Calculated properties

Formula & Case & Functional & Work function φ [eV] \\
\hline
AgAuHf & slab cut parallel to the (110) plane, about 8 Å thick & v2-sregTM & 4.47 \\